First-principles data

HSE06 on r2SCAN geometries predicts that an O atom (bonded to 3 Ga; to 4 Ga without the defect; 3.94 Å from the defect) at two interstitial H from a split H2 (charge 0; as one H on metal and a hydroxyl; the metals nearest to either H are Ga at 1.6 Å, Ga at 2.4 Å, Ga at 2.5 Å, Zn at 2.8 Å and Ga at 3.0 Å) in non-crystalline Ga-Zn oxide of metal composition Ga:Zn = 5:1 (remark: such values missed their lab check; a learned potential made the glass) has an oxygen-17 quadrupolar coupling C_Q of 4.42 MHz. DFT (r2SCAN) predicts that interstitial O near the interface of amorphous HfO2 on amorphous In2O3 (5.0 Å into the amorphous In2O3 from interface 2, bonded to 2 In + 1 O at charge +2, bonded to 3 In at charge -2) (remark: one site in one model; a metastable level in HSE06; the glass itself may hold the carrier; includes a wider rearrangement of the stack; the defect moves or rebonds away from this site; not converged with the cell's size; its depth differs with its charge; the same calculation in HSE06 missed its lab check) has a defect level (+1/0) above E$_{V}$ of a-In$_{2}$O$_{3}$ of 0.36 eV. rev-vdW-DF2 gives atomic H adsorbed on Ir(211) precovered with 1.6 (EtCp) per nm² (1.82 nm² cell) (remark: this method missed its lab check on clean surfaces; the clean surface's cell may differ in width) a ΔE$_{ads}$ relative to the clean surface (positive = weaker adsorption) of 0.00 eV. DFT (r2SCAN) predicts that Cr in the symmetric tilt Σ3(111)/[1$\bar{1}$0] GB of fcc Cu (one solute atom per 0.66 nm²) (remark: this method missed its lab check) has a solute binding energy at the most stable site relative to a substitutional site in bulk Cu, negative if bound of 0.03 eV. r2SCAN ΔSCF on r2SCAN+rVV10 geometries gives an O atom (bonded to H and C; donating an H bond to F) of intact adsorbed HCOOH on F-terminated amorphous HfO$_{2}$ (6.7 F nm⁻²) (coverage 0.84 per nm²) (remark: its lab check passed, but had no case like this; one small patch, and a learned potential made the glass; the surface is metastable, as it has a lower form; at best metastable, as a reacted form is lower; a bond of the surface opens; less sure, as electrons probably drifted into a level that the hole pulls down) a BE(O 1s) relative to E$_{vac}$ of the surface prior to adsorption (single-line experimental calibration) of 539.94 eV, a ΔE$_{B}$(O 1s) relative to the substrate line of 4.31 eV and an O 1s core-level shift from the substrate line (final-state part only) of 1.77 eV. r2SCAN+rVV10 gives a single HfSe$_{2}$ sheet on a polar monolayer Al$_{2}$Se$_{3}$ substrate of the α-In$_{2}$Se$_{3}$ structure type (1×1 on 1×1 cells, the polar layer strained to fit, the polar layer's dipole away from HfSe2, which lies on its sixfold side) (remark: not checked against measurements) a valence-band maximum (VBM) at Γ vs. vacuum above the slab of -5.916 eV, a fraction of the VBM state localized on layer 1 from the bottom of 0.00 %, a fraction of the VBM state localized on layer 2 from the bottom of 100 %, a M-point conduction-band minimum (CBM) measured from the upper-surface vacuum level of -5.015 eV, a layer-projected weight of the conduction band minimum (CBM) on layer 1 from the bottom of 12 % and a layer-projected weight of the conduction band minimum (CBM) on layer 2 from the bottom of 88 %. HSE06 on r2SCAN geometries gives a Ga atom (neighbours O at 1.83, 1.85, 1.86 and 1.89 Å; nearest metal In at 3.00 Å; 3.92 Å from the defect) at an O vacancy holding one H (charge 0; as H on metal; the missing O was bonded to 2 In, 1 Ga and 1 Zn; nearest metals Ga at 1.8 Å, Zn at 2.0 Å, In at 2.3 Å, In at 3.6 Å and In at 3.7 Å) in amorphous InGaZnO$_{4}$ generated with a cooling rate of 270 K/ps (remark: a learned potential made the glass; this form is never the stable one in HSE06) a spin-up minus spin-down s-electron count in the atomic PAW sphere of 0.003 electrons, a p-projected spin density integrated over the atomic PAW sphere of 0.002 electrons and a net spin of d character in the atom's projector augmented-wave sphere of 0.002 electrons. DFT-PBEsol gives cubic CuBe (Pm$\bar{3}$m, cubic) (in shear on (110) along [001], other stresses relaxed) (remark: the same calculation in r2SCAN missed its lab check; in r2SCAN an instability sets in before the peak) an ideal shear strength (first maximum of the true stress) of 18.0 GPa. r2SCAN with semicore states predicts that an O atom (bonded to 3 In and 1 Zn at 1.94 to 2.35 Å) (the higher in coupling of 2 such) in non-crystalline In-Zn oxide of metal composition In:Zn = 2:1 (defect-free, quenched sample 3) (remark: such values missed their lab check; a learned potential made the glass) has an oxygen-17 quadrupolar coupling C_Q of 1.97 MHz. r2SCAN + T-matrix and Boltzmann transport gives a Zr-on-Al substitution (ZrAl) in wurtzite AlN (P6$_{3}$mc, hexagonal) (charge -1, 2 unpaired electrons, no free-carrier scattering, 1e20 defects/cm³) (remark: this method missed its lab check on dopants that give free carriers; the defect's scattering is probably a little low; leaves out scattering by the defect's spin or reorientation) a defect contribution to the mean phonon scattering rate at 2 THz of 2.6 ns⁻¹, a defect contribution to the mean phonon scattering rate at 3 THz of 27 ns⁻¹, a defect contribution to the mean phonon scattering rate at 4 THz of 340 ns⁻¹, a defect contribution to the mean phonon scattering rate at 6 THz of 250 ns⁻¹, a defect contribution to the mean phonon scattering rate at 8 THz of 130 ns⁻¹ and a defect contribution to the mean phonon scattering rate at 12 THz of 150 ns⁻¹. HSE06 ΔSCF gives an In atom (bonded to 5 O at 2.05 to 2.25 Å; 2.4 Å from the defect's centre; 4.4 Å into the amorphous In3GaZn2O8 from the interface) at interstitial H (charge +1; 6.2 Å into the amorphous In3GaZn2O8 from the interface) in a stack of all-amorphous HfO$_{2}$-on-In$_{3}$GaZn$_{2}$O$_{8}$ stack (remark: atoms' shifts narrowly missed their lab check; one small model of the interface) an In 3d CLS vs. the same atom with the defect absent of 0.39 eV. PBEsol ΔSCF on r2SCAN+rVV10 geometries gives a Cl atom (in Cl3Si; bonded to Si; one of 3 alike) of reacted SiCl4 (split into Cl3Si (on As) and Cl (on Ga)) on bare In0.5Ga0.5As(110) (coverage 0.69 per nm²) (remark: not checked against measurements; the alloy is an ordered stand-in; other products may be lower) a Cl 2p3/2 XPS chemical shift referenced to the Cl atom bonded to Si in the free SiCl$_{4}$ molecule of -1.90 eV.